Calculations on CaHfN2 in P4/nmm with DFT (PBEsol) yield an elastic constant C13 of 92.51 GPa, an elastic constant C33 of 196.7 GPa, an elastic constant C44 of 31.83 GPa and a Poisson's ratio (Hill average) of 0.407.
With DFT (r2SCAN), we obtain for SrNiRuGe2 in I-4m2 ((001)-plane biaxial strain: -1.5%) a density of states within about 0.2 eV of the Fermi level of 0.295 states/eV per atom, an energy relative to the unstrained cell of 4.579 meV/atom and a mean in-plane stress, positive in tension of -2.623 GPa.
Calculations on NaLiSrSe2 in P3m1 with DFT (PBEsol) yield a static dielectric constant of 10.
Calculations on Ca2MgSe3 in Immm with DFT (PBEsol) yield a refractive index at 193 nm of 2.163, an extinction coefficient at 193 nm of 2.272 and a long-wavelength refractive index (mean over directions) of 2.480.
Calculations on Zr2CoSi2 in C2/m (uniaxially strained by -3% along [100], zero transverse strain) with DFT (r2SCAN) yield a density of states within about 0.2 eV of the Fermi level of 0.633 states/eV per atom, an energy relative to the unstrained cell of 13.46 meV/atom and a uniaxial stress, positive in tension of -9.442 GPa.
With SevenNet-l3i5 (machine-learned potential), we obtain for WMoIrCo in Pmmm (remark: without LO-TO splitting) a highest zone-center phonon of 194 cm⁻¹.
Calculations on NaYSSe in R3m with DFT (r2SCAN) yield a computed smallest direct gap of 3.250 eV.
With DFT-LDA, we obtain for TiCu2Zn in Fm-3m (in the ZrCu2Zn lattice) a bulk modulus of 95 GPa.
Calculations on In2GaSb2As in P3m1 with DFT (PBEsol) yield a computed band gap of 0.0 eV.
Calculations on Si2Te in Cmcm (pressurized to 2 GPa) with vdW-DF-C09 yield a volume of 24 Å³ per atom.
Calculations on CaPtZn2 in P4/mmm with DFT (PBEsol) (remark: doubtful) yield a mean Fermi velocity of 7.553 10⁵ m/s.
With MACE-MPA-0 (machine-learned potential), we obtain for Y4O in Pm-3m a longitudinal speed of sound in a polycrystal of 4.870 km/s, a transverse speed of sound in a polycrystal of 2.886 km/s and an elastic Debye temperature of 326.2 K.
Calculations on TiHg in P4/nmm with AM05 yield a computed band gap of 0.0 eV.
Calculations on LuScNb2O8 in Cm with DFT (PBEsol) yield a computed band gap of 3.3 eV.
With DFT-LDA, we obtain for Sn2TiSe6 in C2/m a density of states within about 0.4 eV of the Fermi level of 0.346 states/eV per atom.
With DD-RSH-CAM, we obtain for MgZn5S3Se3 in P3m1 ((0001)-plane biaxial strain: -1.2%) a computed smallest direct gap of 3.417 eV.
With r2SCAN+D3(BJ)-ATM, we obtain for RbLiBr2 in Immm (pressurized to 6 GPa) (remark: without LO-TO splitting) a highest zone-center phonon of 476 cm⁻¹.
Calculations on Pd3AgCu2 in P-3m1 (shear strain of +3.6% between the [11-20] and [0001] directions) with EAM (force field) yield a lowest optical phonon at the zone centre (negative if imaginary) of 37.25 cm⁻¹.
With hybrid DFT (HSE06), we obtain for Pd3CuIn2 in P4/mmm (remark: without LO-TO splitting) a highest zone-center phonon of 183 cm⁻¹.
With hybrid DFT (HSE06), we obtain for BaPdCuGa in R3m (+3% equibiaxial strain in (0001), other strain components zero) a computed band gap of 0.0 eV.
With hybrid DFT (HSE06), we obtain for CsRbSF6 in P3m1 a formation energy of -2.1 eV per atom.
Calculations on IrAg2CuAl4 in P3m1 (+1.6% uniaxial strain along [11-20], other dimensions held) with DFT (PBEsol) yield a lowest optical phonon at the zone centre (negative if imaginary) of 35.61 cm⁻¹.
With SG4, we obtain for Sr3TaN3 in Cmcm (remark: doubtful: it includes the strain energy of another functional's geometry) a formation energy of -0.9 eV per atom.
With DFT-LDA, we obtain for 1T-ZrTe2 in P-3m1 (+2% uniaxial strain along [11-20]) (remark: without LO-TO splitting) a highest zone-center phonon of 220 cm⁻¹.
Calculations on K2ZrRuO6 in Amm2 with revTPSS (remark: doubtful: it includes the strain energy of another functional's geometry) yield a formation energy of -1.8 eV per atom.
Calculations on Hf2TiInC in P4/mmm with DFT (PBEsol) yield a resistivity times mean free path, ρλ (in the basal plane) of 14.27 10⁻¹⁶ Ω m², a resistivity times mean free path, ρλ (along c) of 20.32 10⁻¹⁶ Ω m², a Poisson's ratio (Hill average) of 0.261, a longitudinal speed of sound in a polycrystal of 5.116 km/s, a transverse speed of sound in a polycrystal of 2.909 km/s and an elastic Debye temperature of 375.5 K.
With MACE-MPA-0 (machine-learned potential), we obtain for Nb3CoAl3Si2 in P-62m a volume of 15 Å³ per atom.
Calculations on Ba3SrN4I2 in P1 with r2SCAN-L yield a density of states within about 0.2 eV of the Fermi level of 0.483 states/eV per atom.
Calculations on MgCdS2 in I41/amd with GAM (remark: doubtful: it includes the strain energy of another functional's geometry) yield a formation energy of -0.6 eV per atom.
With DFT (PBEsol), we obtain for Hf4SiGe3 in Pm a longitudinal speed of sound in a polycrystal of 4.722 km/s, a transverse speed of sound in a polycrystal of 2.674 km/s and an elastic Debye temperature of 340.9 K.
With DFT (r2SCAN), we obtain for Ta2Au2In in I4/mmm a density of 15.42 g/cm³, a mean distance to the nearest neighbour of 2.869 Å, a lattice constant a of 3.432 Å, a lattice constant c of 15.93 Å and a mean distance from the Au site to its 13 nearest neighbours of 3.087 Å.
Calculations on Sc2N in P-3m1 with DFT (PBEsol) (remark: without LO-TO splitting) yield a highest zone-center phonon of 470 cm⁻¹.